{"formula": "monoclinic hafnium oxide", "sg": "P2₁/c", "case": "lutetium–vacancy complex (Lu_Hf–Vac_O), O site type: 3 × Hf at mean 2.08 Å, spin polarization 0 μB at q = +1 and 1 μB at q = 0, metastable minimum used for q = 0", "xc": "DD-r²SCAN", "remark": "the host also self-traps holes; such barriers missed their lab check, and real ones can be far lower", "classical h⁺ capture barrier (CCD curve crossing, q_initial = 0) [eV]": 2.23, "Marcus activation energy for hole capture by the defect in charge state 0 [eV]": 1.68}